Computed values

1. NbS2H, sheet: HSE06+BSE lowest direct exciton binding energy 0.702 eV, energy of the first bright exciton 3.009 eV
2. Al10IrCu (space group Pmmm, no. 47), 1 + 1 superlattice: DFT-PBEsol formation energy -0.19 eV atom⁻¹
3. PdCoGe2 (space group Pmc2_1, no. 26), 1 + 1 superlattice: DFT-PBEsol V/N 14.2 Å³ per atom
4. Mg2GeSiN4 (space group I-4, no. 82): revTPSS electron effective mass 0.66 m0
5. VCoSe3 (space group P2_1/m, no. 11): DFT-r2SCAN density of states within about 0.4 eV of the Fermi energy 0.564 states/eV per atom
6. LiBa2CuO4 (space group P4/mmm): DFT-r2SCAN V/N 15.2 Å³ per atom
7. Ag2AuPt (space group R-3m, no. 166), 1 + 1 superlattice: RPA@r2SCAN formation energy -0.04 eV atom⁻¹
8. NbRuSr2O6 (space group Fm-3m, no. 225): DFT-r2SCAN formation energy -2.73 eV atom⁻¹
9. Cd2SiGeN4 (space group P2221), 2 + 2 superlattice: TM electron effective mass 0.20 m0
10. Co2RhIrMo4 (space group P4/mmm, no. 123), 1 + 1 superlattice: DFT-PBEsol density of states within about 0.4 eV of the Fermi energy 0.700 states/eV per atom, polycrystalline shear modulus in the Voigt-Reuss-Hill approximation 149.2 GPa, polycrystalline Young's modulus (Hill) 383.6 GPa, polycrystalline Poisson's ratio ν (Hill average) 0.285, polycrystalline longitudinal sound velocity 6.369 km/s, polycrystalline shear wave velocity 3.490 km/s
11. Y2CSe (space group R3m, no. 160): PET-OMat-S+D3(BJ) (machine-learned potential) formation energy -1.21 eV atom⁻¹
12. Hf2SiGeO8 (space group P2/c, no. 13), 2 + 2 superlattice: DFT-r2SCAN formation energy -3.20 eV atom⁻¹